polar o-phase (Pca21) Hf₀.₅Zr₀.₅O₂(001) with RuAl(110) top and bottom contacts shorted together (10 cation planes thick, ordered alloy, CsCl-type RuAl strained to fit the film, abrupt single-domain model, polarization counted from cubic fluorite, at the interface that the polarization points away from) was studied in r2SCAN+rVV10 (remark: not checked against measurements), where its interfacial O–Al contact density (O in the film, Al in the electrode) equals 7.6 per nm², its shortest O(film)–Al(electrode) distance equals 1.83 angstrom, its interatomic distance averaged over O(film)···Al(electrode) contacts equals 1.86 angstrom, its interfacial O–Ru contact density (O in the film, Ru in the electrode) equals 11.4 per nm², its shortest O(film)–Ru(electrode) distance equals 2.14 angstrom and its interatomic distance averaged over O(film)···Ru(electrode) contacts equals 2.22 angstrom.